DFT results

Ca2IrInO6 (C2/m, monoclinic) / HSE06 / magnetic moment 0.20 Bohr magnetons per atom
Co3Pt (P-6m2, hexagonal) / r2SCAN / magnetic moment 1.46 Bohr magnetons per atom
Gd3Si7 (Cmmm) / r2SCAN / magnetic moment 2.11 Bohr magnetons per atom
Hf2CrMn3 (R-3m) / r2SCAN (remark: doubtful) / magnetic moment 0.52 Bohr magnetons per atom
Mn2Ir2Co2GaSi (P-4m2, tetragonal), +1.5% biaxial strain in the (001) plane, other dimensions held / PBEsol / magnetic moment 1.13 Bohr magnetons per atom
NbCoSe2 (P-4m2, tetragonal), +3.6% biaxial strain in the (001) plane / vdW-DF-cx / magnetic moment 0.11 Bohr magnetons per atom
MnFe3Pd3Ni (Pmm2, orthorhombic) / r2SCAN / magnetic moment 1.87 Bohr magnetons per atom
TaNbMn2Cr2 (Imm2, orthorhombic), on the lattice of TaNbV2Cr2 / v2-sregTM / magnetic moment 0.43 Bohr magnetons per atom
MnTe (P42/mnm), on the lattice of ZnTe / r2SCAN / magnetic moment 2.45 Bohr magnetons per atom
NaTbSe2 (R-3m, rhombohedral) / EV93 / magnetic moment 1.50 Bohr magnetons per atom
Rh4Co4Hg4Al3Ga (P-43m, cubic), at 6 GPa / PBEsol / magnetic moment 0.04 Bohr magnetons per atom
BaFeRhO6 (P312) / PBEsol+SOC (remark: doubtful) / magnetic moment 0.12 Bohr magnetons per atom
Fe2Mn3Pt (P-3m1, trigonal), -2.4% biaxial strain in the (0001) plane / revTPSS / magnetic moment 1.84 Bohr magnetons per atom
MnSnSb2O8 (Cmmm, orthorhombic) / PBEsol+U (remark: not the ground state) / magnetic moment 0.41 Bohr magnetons per atom
Pt12FeNi2 (I4/m, tetragonal) / PBEsol / magnetic moment 0.43 Bohr magnetons per atom
Sr2NiO2Br2 (I4/mmm, tetragonal), spins alternating (101) planes / rev-vdW-DF2 / magnetic moment 0.00 Bohr magnetons per atom